compound & symmetry & functional & remark & ω$_{max}$(Γ) [1/cm] \\
\hline
AlRuTa & Pmma, no. 51 & PET-OMAD-S (machine-learned potential) & without LO-TO splitting & 376 \\
Ga2Y3N5 & C2/m & SevenNet-l3i5 (machine-learned potential) & without LO-TO splitting & 602 \\
CoGaHfPd & F-43m, no. 216 & MACE-MPA-0 (machine-learned potential) & without LO-TO splitting & 168 \\
In$_{7}$Ti & Fm-3m, no. 225 & PBEsol & without LO-TO splitting & 142 \\
Rh$_{8}$Zr & I4/mmm, no. 139 & GFN1-xTB (tight binding) & without LO-TO splitting & 212 \\
HfSi$_{2}$TiW$_{2}$ & Amm2, no. 38 & MACE-MPA-0 (machine-learned potential) & without LO-TO splitting & 373 \\
CrKO$_{6}$Os & P312, no. 149 & PET-OMat-S (machine-learned potential) & without LO-TO splitting & 776 \\
Ag$_{5}$Co & Cmmm, no. 65 & PBEsol & not the ground state; without LO-TO splitting & 191 \\
Hg$_{5}$PbS$_{6}$ & P3m1, no. 156 & PET-OMat-S (machine-learned potential) & without LO-TO splitting & 261 \\
Al$_{2}$As$_{2}$In$_{5}$P$_{5}$ & Imm2, no. 44 & SevenNet-0+D3(BJ) (machine-learned potential) & without LO-TO splitting & 390 \\
Co3Ir2Si5 & P4/mmm & PET-OMat-S (machine-learned potential) & without LO-TO splitting & 426 \\
Co7Rh & Imm2 & MACE-MPA-0 (machine-learned potential) & without LO-TO splitting & 270 \\